| compound | symmetry | system | functional | remark | result |
|---|---|---|---|---|---|
| GaN (gallium mononitride) | - | Au incorporated on the Ga sublattice, ground-state configuration in each charge state | DD-r²SCAN | not checked against measurements | lowest principal value of the elastic dipole (positive if it expands the crystal) (charge 0) 7.2 eV; middle principal value of the elastic dipole (positive if it expands the crystal) (charge 0) 7.8 eV; highest principal value of the elastic dipole (positive if it expands the crystal) (charge 0) 15.3 eV |
| wurtzite BeO | P63mc | F on O's site, in its lowest form at each charge | hybrid DFT (HSE06) | not checked against measurements | lowest principal value of the elastic dipole (positive if it expands the crystal) (charge +1, Fermi level at the valence band top) 1.0 eV; middle principal value of the elastic dipole (positive if it expands the crystal) (charge +1, Fermi level at the valence band top) 1.0 eV; highest principal value of the elastic dipole (positive if it expands the crystal) (charge +1, Fermi level at the valence band top) 6.9 eV |
| monoclinic InGaZnO4 (indium gallium zinc oxide) | P2/m | Ga-on-Zn antisite defect, cation-ordered supercell, global-minimum configuration found per charge state | hybrid DFT (HSE06) | not checked against measurements | lowest principal value of the elastic dipole (positive if it expands the crystal) (charge +1, Fermi level at the valence band top) -3.3 eV; middle principal value of the elastic dipole (positive if it expands the crystal) (charge +1, Fermi level at the valence band top) -2.4 eV; highest principal value of the elastic dipole (positive if it expands the crystal) (charge +1, Fermi level at the valence band top) 3.2 eV |
| zinc-blende Si0.5Ge0.5 | F-43m | H in an interstitial position, ordered phase of the alloy, minimum-energy defect configuration at each q | DFT (r2SCAN) | not checked against measurements | lowest principal value of the elastic dipole (positive if it expands the crystal) (charge +1, Fermi level at the valence band top) 4.2 eV; middle principal value of the elastic dipole (positive if it expands the crystal) (charge +1, Fermi level at the valence band top) 4.2 eV; highest principal value of the elastic dipole (positive if it expands the crystal) (charge +1, Fermi level at the valence band top) 8.7 eV |
| orthorhombic HfO2 (hafnium dioxide) | Pca21 | B in an interstitial position, in the lowest-energy configuration along its migration path | DFT (r2SCAN) | a rival form or path lies close; not checked against measurements | lowest principal value of the elastic dipole (positive if it expands the crystal) (charge -1, Fermi level at the valence band top) -1.5 eV; middle principal value of the elastic dipole (positive if it expands the crystal) (charge -1, Fermi level at the valence band top) 10.6 eV; highest principal value of the elastic dipole (positive if it expands the crystal) (charge -1, Fermi level at the valence band top) 19.9 eV |
| rhombohedral perovskite lanthanum aluminum oxide | - | H in an interstitial position, in the lowest-energy configuration along its migration path | hybrid DFT (HSE06) | rough, as the host's stress is far from linear; a rival form or path lies close; not checked against measurements | lowest principal value of the elastic dipole (positive if it expands the crystal) (charge +1, Fermi level at the valence band top) 1.2 eV; middle principal value of the elastic dipole (positive if it expands the crystal) (charge +1, Fermi level at the valence band top) 3.2 eV; highest principal value of the elastic dipole (positive if it expands the crystal) (charge +1, Fermi level at the valence band top) 11.0 eV |
| cubic diamond (carbon) | - | substitutional S dopant, ground-state configuration in each charge state | DD-r²SCAN | - | lowest principal value of the elastic dipole (positive if it expands the crystal) (charge 0) 2.6 eV; middle principal value of the elastic dipole (positive if it expands the crystal) (charge 0) 14.3 eV; highest principal value of the elastic dipole (positive if it expands the crystal) (charge 0) 56.7 eV |
| cubic BN (boron nitride) | F-43m | vanadium incorporated on the B sublattice, ground-state configuration in each charge state | DFT (r2SCAN) | not checked against measurements | lowest principal value of the elastic dipole (positive if it expands the crystal) (charge -1, Fermi level at the valence band top) 28.1 eV; middle principal value of the elastic dipole (positive if it expands the crystal) (charge -1, Fermi level at the valence band top) 28.1 eV; highest principal value of the elastic dipole (positive if it expands the crystal) (charge -1, Fermi level at the valence band top) 33.8 eV |
| diamond cubic Si | Fd-3m | Sb on Si's site next to interstitial H, in its lowest form at each charge | DD-r²SCAN | the pair may not be bound | lowest principal value of the elastic dipole (positive if it expands the crystal) (charge +2, Fermi level at the valence band top) 11.5 eV; middle principal value of the elastic dipole (positive if it expands the crystal) (charge +2, Fermi level at the valence band top) 11.7 eV; highest principal value of the elastic dipole (positive if it expands the crystal) (charge +2, Fermi level at the valence band top) 15.8 eV |
| fluorite-type cobalt disilicide | - | Si vacancy next to P incorporated on the Si sublattice, in the lowest-energy configuration along its migration path | RPBE | not checked against measurements | lowest principal value of the elastic dipole (positive if it expands the crystal) -7.3 eV; middle principal value of the elastic dipole (positive if it expands the crystal) -6.6 eV; highest principal value of the elastic dipole (positive if it expands the crystal) -5.7 eV |
| Mo | Im-3m | Zn on Mo's site next to a vacancy of Mo, in the lowest form on its migration path | DFT (r2SCAN) | the same calculation in PBEsol missed its lab check | lowest principal value of the elastic dipole (positive if it expands the crystal) -13.3 eV; middle principal value of the elastic dipole (positive if it expands the crystal) -11.5 eV; highest principal value of the elastic dipole (positive if it expands the crystal) -11.5 eV |
| C54 titanium disilicide | - | S incorporated on the Ti sublattice | DFT-PBEsol | not checked against measurements | lowest principal value of the elastic dipole (positive if it expands the crystal) 4.5 eV; middle principal value of the elastic dipole (positive if it expands the crystal) 7.9 eV; highest principal value of the elastic dipole (positive if it expands the crystal) 8.8 eV |
| rutile tin(IV) oxide | - | Al incorporated on the Sn sublattice, ground-state configuration in each charge state | HSEsol | not checked against measurements | lowest principal value of the elastic dipole (positive if it expands the crystal) (charge -1, Fermi level at the valence band top) -14.1 eV; middle principal value of the elastic dipole (positive if it expands the crystal) (charge -1, Fermi level at the valence band top) -9.9 eV; highest principal value of the elastic dipole (positive if it expands the crystal) (charge -1, Fermi level at the valence band top) -8.1 eV |
| β-carborundum | - | H in an interstitial position next to B incorporated on the C sublattice, ground-state configuration in each charge state | DD-r²SCAN | not checked against measurements | lowest principal value of the elastic dipole (positive if it expands the crystal) (charge 0) 6.4 eV; middle principal value of the elastic dipole (positive if it expands the crystal) (charge 0) 9.5 eV; highest principal value of the elastic dipole (positive if it expands the crystal) (charge 0) 11.9 eV |
| HfZrO4 | Pc | vacancy of O next to a vacancy of O, an ordered alloy, in its lowest form at each charge | DD-r²SCAN | the pair may not be bound; not checked against measurements | lowest principal value of the elastic dipole (positive if it expands the crystal) (charge +4, Fermi level at the valence band top) -6.7 eV; middle principal value of the elastic dipole (positive if it expands the crystal) (charge +4, Fermi level at the valence band top) -1.6 eV; highest principal value of the elastic dipole (positive if it expands the crystal) (charge +4, Fermi level at the valence band top) 5.8 eV |
| rutile germanium oxide | - | Ni incorporated on the Ge sublattice, ground-state configuration in each charge state | hybrid DFT (HSE06) | the supercell may bias an open shell's anisotropy; not checked against measurements | lowest principal value of the elastic dipole (positive if it expands the crystal) (charge -1, Fermi level at the valence band top) -0.3 eV; middle principal value of the elastic dipole (positive if it expands the crystal) (charge -1, Fermi level at the valence band top) -0.2 eV; highest principal value of the elastic dipole (positive if it expands the crystal) (charge -1, Fermi level at the valence band top) 8.9 eV |
| α-aluminium oxide | - | Al vacancy next to Si incorporated on the Al sublattice, ground-state configuration in each charge state | DD-r²SCAN | not checked against measurements | lowest principal value of the elastic dipole (positive if it expands the crystal) (charge -2, Fermi level at the valence band top) -3.5 eV; middle principal value of the elastic dipole (positive if it expands the crystal) (charge -2, Fermi level at the valence band top) 3.2 eV; highest principal value of the elastic dipole (positive if it expands the crystal) (charge -2, Fermi level at the valence band top) 3.2 eV |
| alpha-quartz SiO2 | P3221 | C on Si's site next to interstitial H, in its lowest form at each charge | DD-r²SCAN | not checked against measurements | lowest principal value of the elastic dipole (positive if it expands the crystal) (charge -1, Fermi level at the valence band top) -7.0 eV; middle principal value of the elastic dipole (positive if it expands the crystal) (charge -1, Fermi level at the valence band top) -1.3 eV; highest principal value of the elastic dipole (positive if it expands the crystal) (charge -1, Fermi level at the valence band top) 7.3 eV |
| beta-trisilicon tetranitride | - | N vacancy next to O incorporated on the N sublattice, ground-state configuration in each charge state | DFT (r2SCAN) | not checked against measurements | lowest principal value of the elastic dipole (positive if it expands the crystal) (charge 0) -11.5 eV; middle principal value of the elastic dipole (positive if it expands the crystal) (charge 0) -7.5 eV; highest principal value of the elastic dipole (positive if it expands the crystal) (charge 0) 16.3 eV |
| hexagonal lanthanum(III) oxide | - | Ni in an interstitial position, in the lowest-energy configuration along its migration path | DFT-PBEsol | not checked against measurements | lowest principal value of the elastic dipole (positive if it expands the crystal) (charge 0) 11.6 eV; middle principal value of the elastic dipole (positive if it expands the crystal) (charge 0) 14.9 eV; highest principal value of the elastic dipole (positive if it expands the crystal) (charge 0) 20.1 eV |
| tetragonal HfSiO4 (hafnium(IV) silicate) | I41/amd | Ge incorporated on the Hf sublattice, ground-state configuration in each charge state | DFT (r2SCAN) | not checked against measurements | lowest principal value of the elastic dipole (positive if it expands the crystal) (charge 0) -17.0 eV; middle principal value of the elastic dipole (positive if it expands the crystal) (charge 0) -13.7 eV; highest principal value of the elastic dipole (positive if it expands the crystal) (charge 0) -0.6 eV |
| beta-gallia | - | oxygen divacancy, ground-state configuration in each charge state | hybrid DFT (HSE06) | not checked against measurements | lowest principal value of the elastic dipole (positive if it expands the crystal) (charge +2, Fermi level at the valence band top) -6.0 eV; middle principal value of the elastic dipole (positive if it expands the crystal) (charge +2, Fermi level at the valence band top) 0.5 eV; highest principal value of the elastic dipole (positive if it expands the crystal) (charge +2, Fermi level at the valence band top) 5.3 eV |
| baddeleyite (zirconium oxide) | - | Mg incorporated on the Zr sublattice, ground-state configuration in each charge state | DFT (r2SCAN) | not checked against measurements | lowest principal value of the elastic dipole (positive if it expands the crystal) (charge -2, Fermi level at the valence band top) -3.0 eV; middle principal value of the elastic dipole (positive if it expands the crystal) (charge -2, Fermi level at the valence band top) -0.9 eV; highest principal value of the elastic dipole (positive if it expands the crystal) (charge -2, Fermi level at the valence band top) 6.8 eV |
| MgO (magnesium monoxide) | - | Ag incorporated on the Mg sublattice, ground-state configuration in each charge state | DD-r²SCAN | the supercell may bias an open shell's anisotropy; not checked against measurements | lowest principal value of the elastic dipole (positive if it expands the crystal) (charge 0) 5.9 eV; middle principal value of the elastic dipole (positive if it expands the crystal) (charge 0) 5.9 eV; highest principal value of the elastic dipole (positive if it expands the crystal) (charge 0) 13.7 eV |
| wurtzite ZnO | P63mc | Bi on Zn's site, in its lowest form at each charge | HSEsol | not checked against measurements | lowest principal value of the elastic dipole (positive if it expands the crystal) (charge +2, Fermi level at the valence band top) 13.6 eV; middle principal value of the elastic dipole (positive if it expands the crystal) (charge +2, Fermi level at the valence band top) 17.8 eV; highest principal value of the elastic dipole (positive if it expands the crystal) (charge +2, Fermi level at the valence band top) 17.8 eV |
| bixbyite indium sesquioxide | Ia-3 | Mg incorporated on the In sublattice, ground-state configuration in each charge state | DFT (r2SCAN) | not checked against measurements | lowest principal value of the elastic dipole (positive if it expands the crystal) (charge -1, Fermi level at the valence band top) -4.7 eV; middle principal value of the elastic dipole (positive if it expands the crystal) (charge -1, Fermi level at the valence band top) -4.7 eV; highest principal value of the elastic dipole (positive if it expands the crystal) (charge -1, Fermi level at the valence band top) -4.1 eV |
| L12 Al3Sc | Pm-3m | Cr on Al's site | RPBE | not checked against measurements | lowest principal value of the elastic dipole (positive if it expands the crystal) 0.6 eV; middle principal value of the elastic dipole (positive if it expands the crystal) 0.6 eV; highest principal value of the elastic dipole (positive if it expands the crystal) 1.0 eV |
| CuAu-I ordered InGaAs2 | P-4m2 | Si on In's site next to a vacancy of Ga, an ordered alloy, in its lowest form at each charge | HSEsol | not checked against measurements | lowest principal value of the elastic dipole (positive if it expands the crystal) (charge -2, Fermi level at the valence band top) -15.1 eV; middle principal value of the elastic dipole (positive if it expands the crystal) (charge -2, Fermi level at the valence band top) -13.8 eV; highest principal value of the elastic dipole (positive if it expands the crystal) (charge -2, Fermi level at the valence band top) -10.8 eV |
| wurtzite AlN | P63mc | interstitial N, in its lowest form at each charge | DFT (r2SCAN) | not checked against measurements | lowest principal value of the elastic dipole (positive if it expands the crystal) (charge 0) 11.3 eV; middle principal value of the elastic dipole (positive if it expands the crystal) (charge 0) 11.8 eV; highest principal value of the elastic dipole (positive if it expands the crystal) (charge 0) 20.6 eV |
| B20 CoSi | P213 | Cu on Co's site | DFT (r2SCAN) | not checked against measurements | lowest principal value of the elastic dipole (positive if it expands the crystal) 3.4 eV; middle principal value of the elastic dipole (positive if it expands the crystal) 3.4 eV; highest principal value of the elastic dipole (positive if it expands the crystal) 5.5 eV |
| anatase TiO2 | I41/amd | N on O's site next to N on O's site, in its lowest form at each charge | DFT (r2SCAN) | not checked against measurements | lowest principal value of the elastic dipole (positive if it expands the crystal) (charge +2, Fermi level at the valence band top) 7.3 eV; middle principal value of the elastic dipole (positive if it expands the crystal) (charge +2, Fermi level at the valence band top) 14.4 eV; highest principal value of the elastic dipole (positive if it expands the crystal) (charge +2, Fermi level at the valence band top) 21.1 eV |